Calculated properties

NbSe2ICl (P-1, No. 2), Cl-site S, 1 in 6 by SCAN+rVV10 -> computed largest energy gap near the Fermi level 0.627 eV, computed occupied-unoccupied gap 0.627 eV
Pt5MgAs (P4/mmm, No. 123) by OFR2 -> electronic DOS in a window of about ±0.4 eV centered on the Fermi energy 0.430 states/eV per atom
(100) Cs2GeCl5Br surface (I4mm, No. 107), 7.3 Å film by GGA-PBEsol -> electron affinity (EA) 4.6 eV
Mg3Ga2GeO8 (Cm), neutral O vacancy (site 8 of 8), 28-atom cell, from the pure elements by LDA (remark: doubtful: it includes the strain energy of another functional's geometry) -> E_form 6.0 eV
Co5Ni (P-62m) by GGA-PBEsol -> transverse elastic wave velocity in the polycrystal 3.567 km s⁻¹, Debye temperature (elastic) 543.2 K
(001) KBr3 surface (P-1, No. 2), 14.0 Å film by WC (remark: doubtful: it includes the strain energy of another functional's geometry) -> surface energy γ 0.1 J m⁻²
ordered In0.5Al0.5As0.625P0.125Sb0.25 (P1, No. 1) by HSE06 -> computed band gap 0.8 eV
ordered KHf0.5Zr0.5O3 (Cm, No. 8) by r²SCAN -> average electron effective mass 1.19 m_e
ordered Cs0.5K0.5O4Cl (R-3m, No. 166) by r²SCAN -> elastic stiffness coefficient c44 12.08 GPa, polycrystalline Poisson's ratio ν (Hill average) 0.334, vL (polycrystal) 2.939 km s⁻¹, transverse elastic wave velocity in the polycrystal 1.467 km s⁻¹, Debye temperature (elastic) 190.8 K
MoNa2F6 (P-31m, No. 162) by AM05 -> computed largest energy gap near the Fermi level 4.290 eV, computed occupied-unoccupied gap 0.000 eV
Nb4Ta2Si5 (C2/c, No. 15), neutral Nb-site vacancy (16-fold site), 44-atom cell, from the pure elements by r²SCAN -> E_form 3.1 eV
In2TeSe (R-3m), P substituting for Se, 25% P by GGA-PBEsol (remark: doubtful: the k-mesh, or the interpolation on it, may be too coarse) -> electronic DOS in a window of about ±0.4 eV centered on the Fermi energy 0.349 states/eV per atom
Fe11Si5 (Pm-3m, No. 221), Si-site Cu (site 2 of 3), 1 in 10 by HSE12 -> electronic DOS in a window of about ±0.4 eV centered on the Fermi energy 0.251 states/eV per atom, spin polarisation in the vicinity of the Fermi level -13.91 %, net magnetic moment of the simulation cell (spin only) 57.99 Bohr magnetons, largest single-site spin moment (m_max) 3.159 Bohr magnetons
(100) NaRbSe surface (P4/nmm, No. 129), 9.6 Å film by PBEsol+D3(BJ) -> computed band gap 1.7 eV
GaInZn2Sr (I4mm, No. 107) by SOGGA -> electronic DOS in a window of about ±0.4 eV centered on the Fermi energy 0.365 states/eV per atom
ordered Mg0.375Cd0.25Zn0.375O (Cm, No. 8), neutral Mg-site vacancy (site 1 of 3), 32-atom cell, from the pure elements by GGA-PBEsol -> E_form 8.3 eV